Computed values

AlBiScLaO<sub>6</sub> [#146] by PBE → m<sub>e</sub>* 1.15 mₑ
Ga<sub>2</sub>In<sub>3</sub>P<sub>2</sub>As<sub>3</sub> [#160] by r2SCAN+D4 (remark: doubtful: the gap is so narrow that the bands may be inverted) → m<sub>e</sub>* 0.04 mₑ